{"compound": "TaSc4N4", "space_group": "P3m1, No. 156", "system": "dilute O dopant", "method": "r2SCAN meta-GGA", "N-site substitutional solution enthalpy of O [eV]": -6.87, "ΔH_sol(O on N site) at saturation [eV]": 0.13, "relaxation volume of O on the N site [Å^3]": -1.0}